Computed values

When tetragonal SrMgPdGe2 (I-4m2, tetragonal) (under +1.5% shear between [100] and [001]) is calculated with HSE06 hybrid DFT, the lowest optical phonon frequency at Γ (imaginary shown as negative) is 87.61 cm⁻¹. When triclinic Cu2InScSe3S (P1, triclinic) (lattice parameters set to Cu2InAlSe3S values) is calculated with r2SCAN meta-GGA (remark: without LO-TO splitting), the highest optical phonon frequency at Γ is 375 cm⁻¹. We ran r2SCAN meta-GGA on orthorhombic HfTi2Fe (Immm, orthorhombic) and found that its mean atomic volume is 16.1 A^3/atom. When rhombohedral BiAsSe3 (R3m, rhombohedral) (at 3 GPa) is calculated with r2SCAN+D3(BJ), the mean atomic volume is 24.2 A^3/atom. We ran r2SCAN+SOC on hexagonal Hf2Sn (P63/mmc, hexagonal) (remark: doubtful) and found that its N(E) within ~0.2 eV of E_F is 0.379 states/eV per atom. We ran HSE06 hybrid DFT on rhombohedral AgSn3 (R-3m, rhombohedral) and found that its ΔE_f is 0.18 eV per atom. When tetragonal Y2VAsO8 (I-4m2, tetragonal) is calculated with r2SCAN meta-GGA, the unit-cell parameter a is 7.098 angstrom, the unit cell dimension c is 6.292 angstrom, the ρ is 4.522 g/cm3, the average distance from each atom to its closest neighbor is 1.798 angstrom and the mean Y–neighbor distance (8 nearest neighbors) is 2.364 angstrom. When Hg3Mg4Se7 (R3) is calculated with GGA-PBEsol, the conduction-band effective mass is 0.10 m_e. When monoclinic La6Sb3Se2S (C2/m, monoclinic) ([010] axis strained uniaxially by -1.5%) is calculated with GGA-PBEsol (remark: without LO-TO splitting), the highest optical phonon frequency at Γ is 199 cm⁻¹. We ran HSE06 hybrid DFT on monoclinic AgInTe2O8 (C2/m, monoclinic) (+1.5% (001) biaxial strain) and found that its calculated direct gap E_g,dir is 2.008 eV, its energy relative to the unstrained structure is 1.830 meV/atom and its average of the two in-plane principal stresses (tension taken as positive) is 1.122 GPa. When monoclinic ordered Zr0.25Ti0.75Si (Cm, monoclinic) ([100] axis strained uniaxially by -1%) is calculated with r2SCAN meta-GGA, the lowest optical phonon frequency at Γ (imaginary shown as negative) is 160.4 cm⁻¹. We ran AM05 on NiAuSn (I4/mmm) and found that its ΔE_f is -0.16 eV per atom.